{"compound": "La2Y2Ge2O", "space_group": "I4/mmm", "system": "(1 0 0)-oriented surface, 9.1 Å thick film", "method": "HSE", "work function [eV]": 3.05}
{"compound": "YSc2Sb3", "system": "(100) film, ~8 Å slab cut parallel to {110} of the cubic parent structure, with Lu occupying the outermost Y sites", "method": "r²SCAN", "work function [eV]": 4.17}